Calculated properties

loss of H⁺ from [Sr(OH)(H2O)7]⁺ to give [Sr(OH)2(H2O)6] in water
functional: LC-ωPBE-D3(BJ)/SMD//B3LYP-D4 with no outer waters and a literature proton hydration energy
remark: the same calculation in ωB97M-V/SMD missed its lab check; the method's mean absolute error on like measurements is 4.1 log units
ionisation constant pKa at 25 °C: 18.5

deprotonation of [Ge(C2H4NO2)(OH)3(H2O)] to [Ge(C2H4NO2)(OH)4]⁻ and H⁺ in aqueous solution, ligand, in any protonation state: glycinate
functional: ωB97M-V/C-PCM//B3LYP-D4 with no outer waters and a literature proton hydration energy
remark: the same calculation in ωB97M-V/SMD missed its lab check
ionisation constant pKa at 25 °C: 4.9

the aqueous equilibrium [In(NH3)(H2O)5]³⁺ ⇌ [In(NH3)(OH)(H2O)4]²⁺ + H⁺
functional: r2SCAN-D4/SMD//B3LYP-D4 with 12 explicit outer waters
remark: the same calculation in ωB97M-V/SMD missed its lab check; the method's mean absolute error on like measurements is 2.6 log units
ionisation constant pKa at 25 °C: 1.1

the aqueous equilibrium [Ru(HO2)2(H2O)4]⁺ ⇌ [Ru(HO2)2(OH)(H2O)3] + H⁺, ligand, in any protonation state: peroxide
functional: PBE0-D3(BJ)/SMD//B3LYP-D4 with 12 explicit outer waters
remark: the same calculation in ωB97M-V/SMD missed its lab check; the method's mean absolute error on like measurements is 2.2 log units
ionisation constant pKa at 25 °C: 6.1

formation of [Si(C2H4NO2)(OH)5]²⁻ and H⁺ from [Si(C2H4NO2)(OH)4]⁻ and H2O in water, ligand, in any protonation state: glycinate
functional: ωB97M-V/SMD//B3LYP-D4 with 12 explicit outer waters
remark: this method missed its lab check; the method's mean absolute error on like measurements is 1.6 log units
ionisation constant pKa at 25 °C: 13.0
ΔrG⦵(25 °C): 74.5 kJ mol⁻¹

loss of H⁺ and H2O from the neutral complex [Sb(H2PO4)(OH)2(H2O)2] to form [Sb(HPO4)(OH)2(H2O)]⁻ in water, ligand, in any protonation state: phosphate
functional: r2SCAN-D4/SMD//B3LYP-D4 with 12 explicit outer waters
remark: the same calculation in ωB97M-V/SMD missed its lab check; the method's mean absolute error on like measurements is 2.6 log units
ionisation constant pKa at 25 °C: -1.0

the aqueous equilibrium [Ti(H3SiO4)(OH)3(H2O)2] ⇌ [TiO(H3SiO4)(OH)2]⁻ + 2 H2O + H⁺, ligand, in any protonation state: silicate
functional: LC-ωPBE-D3(BJ)/SMD//B3LYP-D4 with no outer waters and a literature proton hydration energy
remark: the same calculation in ωB97M-V/SMD missed its lab check; the method's mean absolute error on like measurements is 4.1 log units
ionisation constant pKa at 25 °C: 3.2

deprotonation of [NbO(C2O4)(OH)(H2O)2] to [NbO(C2O4)(OH)2(H2O)]⁻ and H⁺ in aqueous solution, ligand, in any protonation state: oxalate
functional: LC-ωPBE-D3(BJ)/SMD//B3LYP-D4 with no outer waters and a literature proton hydration energy
remark: the same calculation in ωB97M-V/SMD missed its lab check; the method's mean absolute error on like measurements is 4.1 log units
ionisation constant pKa at 25 °C: -1.8

the aqueous equilibrium [Ti(OH)3(H2O)3] ⇌ [Ti(OH)4(H2O)]⁻ + H2O + H⁺
functional: ωB97M-V/C-PCM//B3LYP-D4 with no outer waters and a literature proton hydration energy
remark: the same calculation in ωB97M-V/SMD missed its lab check
ionisation constant pKa at 25 °C: 10.3

proton dissociation step [In(C2H8N2)(H2O)4]^3+ <=> [In(C2H8N2)(OH)(H2O)3]^2+ + H^+ in water, ligand, in any protonation state: ethylenediamine
functional: ωB97M-V/C-PCM//B3LYP-D4 with no outer waters and a literature proton hydration energy
remark: the same calculation in ωB97M-V/SMD missed its lab check
ionisation constant pKa at 25 °C: -6.1

loss of H⁺ from [VO2(H3PO4)(H2O)3]⁺ to give [VO2(H2PO4)(H2O)3] in water, ligand, in any protonation state: phosphate
functional: LC-ωPBE-D3(BJ)/SMD//B3LYP-D4 with no outer waters and a literature proton hydration energy
remark: the same calculation in ωB97M-V/SMD missed its lab check; the method's mean absolute error on like measurements is 4.1 log units
ionisation constant pKa at 25 °C: -3.6

H⁺ release from [LaF(H2O)8]²⁺ yielding [LaF(OH)(H2O)6]⁺ + H2O in water
functional: r2SCAN-D4/SMD//B3LYP-D4 with no outer waters and a literature proton hydration energy
remark: the same calculation in ωB97M-V/SMD missed its lab check; the method's mean absolute error on like measurements is 4.0 log units
ionisation constant pKa at 25 °C: 13.7

ionization of [Co(H2O)6]²⁺ in water to H⁺ and the conjugate base [Co(OH)(H2O)5]⁺
functional: PBE0-D3(BJ)/SMD//B3LYP-D4 with no outer waters and a literature proton hydration energy
remark: the same calculation in ωB97M-V/SMD missed its lab check; the method's mean absolute error on like measurements is 4.1 log units
ionisation constant pKa at 25 °C: 10.7

the aqueous equilibrium [Zr(OH)2(H2O)6]²⁺ ⇌ [Zr(OH)3(H2O)3]⁺ + 2 H2O + H⁺
functional: DLPNO-CCSD(T)/CBS//B3LYP-D4 plus ωB97M-V/SMD solvation with no outer waters and a literature proton hydration energy
remark: the same calculation in ωB97M-V/SMD missed its lab check; the method's mean absolute error on like measurements is 4.4 log units
ionisation constant pKa at 25 °C: -4.4

deprotonation of [Cu(C6H6O7)(H2O)3] to [Cu(C6H5O7)(H2O)3]⁻ and H⁺ in aqueous solution, ligand, in any protonation state: citrate
functional: ωB97M-V/C-PCM//B3LYP-D4 with no outer waters and a literature proton hydration energy
remark: the same calculation in ωB97M-V/SMD missed its lab check
ionisation constant pKa at 25 °C: 5.0

ionization of [Zn(H2O)6]²⁺ in water to H⁺ and the conjugate base [Zn(OH)(H2O)5]⁺
functional: ωB97M-V/C-PCM//B3LYP-D4 with no outer waters and a literature proton hydration energy
remark: the same calculation in ωB97M-V/SMD missed its lab check
ionisation constant pKa at 25 °C: 7.1

ionization equilibrium [CuO(H2O)4]⁺ ⇌ H⁺ + [Cu(OH)3(H2O)] + H2O in aqueous media
functional: PBE0-D3(BJ)/SMD//B3LYP-D4 with 12 explicit outer waters
remark: the same calculation in ωB97M-V/SMD missed its lab check; the method's mean absolute error on like measurements is 2.2 log units
ionisation constant pKa at 25 °C: 3.1

deprotonation of [ZnCl2(H2O)2] to [ZnCl2(OH)(H2O)]⁻ and H⁺ in aqueous solution
functional: ωB97M-V/SMD//B3LYP-D4 with 12 explicit outer waters
remark: this method missed its lab check; the method's mean absolute error on like measurements is 1.6 log units
ionisation constant pKa at 25 °C: 9.2
ΔrG⦵(25 °C): 52.2 kJ mol⁻¹

the aqueous equilibrium [In(SO4)(H2O)5]⁺ ⇌ [In(SO4)(OH)(H2O)4] + H⁺, ligand, in any protonation state: sulfate
functional: DLPNO-CCSD(T)/CBS//B3LYP-D4 plus ωB97M-V/SMD solvation with no outer waters and a literature proton hydration energy
remark: the same calculation in ωB97M-V/SMD missed its lab check; the method's mean absolute error on like measurements is 4.4 log units
ionisation constant pKa at 25 °C: 1.8

C6H14NO4⁺ = C6H13NO4 + H⁺ in aqueous solution, ligand, in any protonation state: bicinate
functional: DLPNO-CCSD(T)/CBS//B3LYP-D4 plus ωB97M-V/SMD solvation with no outer waters and a literature proton hydration energy
remark: the same calculation in ωB97M-V/SMD missed its lab check; the method's mean absolute error on like measurements is 3.2 log units
ionisation constant pKa at 25 °C: 0.9

dissociation of C3H7NO2 into H⁺ and C3H6NO2⁻ in aqueous solution, ligand, in any protonation state: β-alaninate
functional: r2SCAN-D4/SMD//B3LYP-D4 with no outer waters and a literature proton hydration energy
remark: the same calculation in ωB97M-V/SMD missed its lab check; the method's mean absolute error on like measurements is 3.4 log units
ionisation constant pKa at 25 °C: 12.7

the aqueous equilibrium [TeOF4(OH)]⁻ ⇌ [TeO2F4]²⁻ + H⁺
functional: r2SCAN-D4/SMD//B3LYP-D4 with 12 explicit outer waters
remark: the same calculation in ωB97M-V/SMD missed its lab check; the method's mean absolute error on like measurements is 2.6 log units
ionisation constant pKa at 25 °C: 4.6

deprotonation of [Sb(OH)5(H2O)] to [Sb(OH)6]⁻ and H⁺ in aqueous solution
functional: r2SCAN-D4/SMD//B3LYP-D4 with no outer waters and a literature proton hydration energy
remark: the same calculation in ωB97M-V/SMD missed its lab check; the method's mean absolute error on like measurements is 4.0 log units
ionisation constant pKa at 25 °C: 1.4

the aqueous equilibrium [Ir(OH)5(H2O)]²⁻ ⇌ [Ir(OH)6]³⁻ + H⁺
functional: PBE0-D3(BJ)/SMD//B3LYP-D4 with 12 explicit outer waters
remark: the same calculation in ωB97M-V/SMD missed its lab check; the method's mean absolute error on like measurements is 2.2 log units
ionisation constant pKa at 25 °C: 13.6

loss of H⁺ and H2O from the neutral complex [Zn(C2O4)(H2O)4] to form [Zn(C2O4)(OH)(H2O)2]⁻ in water, ligand, in any protonation state: oxalate
functional: ωB97M-V/C-PCM//B3LYP-D4 with no outer waters and a literature proton hydration energy
remark: the same calculation in ωB97M-V/SMD missed its lab check
ionisation constant pKa at 25 °C: 8.0

the aqueous equilibrium [Ge(C2O4)(OH)2(H2O)2] ⇌ [Ge(C2O4)(OH)3(H2O)]⁻ + H⁺, ligand, in any protonation state: oxalate
functional: ωB97M-V/SMD//B3LYP-D4 with no outer waters and a literature proton hydration energy
remark: this method missed its lab check; the method's mean absolute error on like measurements is 4.1 log units
ionisation constant pKa at 25 °C: -4.6
ΔrG⦵(25 °C): -26.4 kJ mol⁻¹

loss of H⁺ from [Co(C6H5O2)(H2O)4]⁺ to give [Co(C6H4O2)(H2O)4] in water, ligand, in any protonation state: catecholate
functional: ωB97M-V/SMD//B3LYP-D4 with 12 explicit outer waters
remark: this method missed its lab check; the method's mean absolute error on like measurements is 1.6 log units
ionisation constant pKa at 25 °C: 4.8
ΔrG⦵(25 °C): 27.2 kJ mol⁻¹

H⁺ release from [Cu(C2H7NO)(H2O)4]²⁺ yielding [Cu(C2H7NO)(OH)(H2O)2]⁺ + H2O in water, ligand, in any protonation state: ethanolamine
functional: PBE0-D3(BJ)/SMD//B3LYP-D4 with no outer waters and a literature proton hydration energy
remark: the same calculation in ωB97M-V/SMD missed its lab check; the method's mean absolute error on like measurements is 4.1 log units
ionisation constant pKa at 25 °C: 7.3

ionization of [VO(OH)(H2O)4]²⁺ in water to H⁺ and the conjugate base [VO2(H2O)4]⁺
functional: r2SCAN-D4/SMD//B3LYP-D4 with no outer waters and a literature proton hydration energy
remark: the same calculation in ωB97M-V/SMD missed its lab check; the method's mean absolute error on like measurements is 4.0 log units
ionisation constant pKa at 25 °C: -10.2

reaction [NbO(O2)(OH)2(H2O)2]⁻(aq) ⇌ [NbO(O2)(OH)3(H2O)]²⁻(aq) + H⁺(aq), ligand, in any protonation state: peroxide
functional: ωB97M-V/SMD//B3LYP-D4 with 12 explicit outer waters plus a DLPNO-CCSD(T) correction found without them
remark: the same calculation in ωB97M-V/SMD missed its lab check; the method's mean absolute error on like measurements is 1.9 log units
ionisation constant pKa at 25 °C: 10.6

loss of H⁺ and H2O from the neutral complex [MoO2(OH)2(H2O)] to form [MoO3(OH)]⁻ in water
functional: r2SCAN-D4/SMD//B3LYP-D4 with no outer waters and a literature proton hydration energy
remark: the same calculation in ωB97M-V/SMD missed its lab check; the method's mean absolute error on like measurements is 4.0 log units
ionisation constant pKa at 25 °C: -0.9

the aqueous equilibrium [HfCl(OH)(H2O)6]²⁺ ⇌ [HfCl(OH)2(H2O)4]⁺ + H2O + H⁺
functional: r2SCAN-D4/SMD//B3LYP-D4 with no outer waters and a literature proton hydration energy
remark: the same calculation in ωB97M-V/SMD missed its lab check; the method's mean absolute error on like measurements is 4.0 log units
ionisation constant pKa at 25 °C: -2.1